Calculations on AgSbO3 (space group Pn-3) with r²SCAN yield a magnetization M of 0.00 μ_B/atom.
Calculations on KNbO2 (space group P6_3/mmc) with HSE yield a magnetization M of 0.00 μ_B/atom.